Formula, System, Functional, Remark, Result
"Ag(100) slab, initially bare, with O surface coverage of 12.0 atoms per square nanometre", "reaction H2O(g) → O(surface) + H2(g), cell area 1.33 nm²", r2SCAN+rVV10, "this method missed its lab check; a rebuilt layer, which a real surface needn't reach", average reaction energy from zero to this coverage 1.86 eV
"initially bare Ir(100), after adsorbing 20.4 Cl per nm²", "reaction 1/2 Cl2(g) → Cl(surface), 1.18 nm² cell", RPBE//r2SCAN+rVV10, "r2SCAN+rVV10 missed its lab check; a rebuilt layer, which a real surface needn't reach; r2SCAN+rVV10's magnetism here may be an artefact", "average reaction energy from zero to this coverage -0.63 eV; coverage-averaged reaction energy, 13.6 nm⁻² → this coverage -0.06 eV"
"Nb(110) slab, initially bare, with O surface coverage of 9.8 atoms per square nanometre", "reaction O(g) → O(surface), cell area 0.92 nm²", rev-vdW-DF2//r2SCAN+rVV10, r2SCAN+rVV10 missed its lab check, average reaction energy from zero to this coverage -7.82 eV
"SrO-terminated tetragonal SrTiO3(001), initially clean, with 14.9 HF nm⁻² adsorbed", "reaction HF(g) → HF(surface, split or whole), cell area 1.21 nm²", rev-vdW-DF2//r2SCAN+rVV10, "not checked against measurements; a rebuilt layer, which a real surface needn't reach", "average reaction energy from zero to this coverage -1.55 eV; coverage-averaged reaction energy, 9.9 nm⁻² → this coverage -1.38 eV"
"initially bare GaN(10-10), after adsorbing 4.1 Cl per nm²", "reaction HCl(g) → Cl(surface) + 1/2 H2(g), 0.99 nm² cell", HSE06//r2SCAN+rVV10, not checked against measurements, average reaction energy from zero to this coverage -0.38 eV
reconstructed hydroxylated hexagonal La2O3(0001) (OH-terminated) with 5.0 OH/nm² replaced by Br, "reaction OH(surface) + 1/2 Br2(g) → Br(surface) + 1/2 O2(g) + 1/2 H2(g), cell area 1.20 nm²", RPBE//r2SCAN+rVV10, "not checked against measurements; a rebuilt layer, which a real surface needn't reach", average reaction energy from zero to this coverage 1.07 eV
"bare InP(110) following bromine adsorption, 5.4 × 10¹⁴ cm⁻² Br added", "reaction 1/2 Br2(g) → Br(surface), cell area 1.47 nm²", (RPA+rSE)@PBEsol//r2SCAN+rVV10, "r2SCAN+rVV10 missed its lab check on metals; a rebuilt layer, which a real surface needn't reach", average reaction energy from zero to this coverage -1.69 eV
"initially bare α-Al2O3(0001), after replacing 10.2 O per nm² by S", "reaction O(surface) + H2S(g) → S(surface) + H2O(g), 1.37 nm² cell", HSE06//r2SCAN+rVV10, "not checked against measurements; a rebuilt layer, which a real surface needn't reach", "average reaction energy from zero to this coverage 0.71 eV; coverage-averaged reaction energy, 7.3 nm⁻² → this coverage 1.08 eV"